DFT results

compound	space group	functional	m_e* [m0]
Pb1 S4 Zn3	P-43m	HLE17	0.37